{"compound": "monoclinic Ti5Te2Se2 (110)", "space_group": "C2/m", "system": "film thickness 13.4 Å", "method": "PET-OMat-S (machine-learned potential)", "surface energy [J/m2]": 1.09}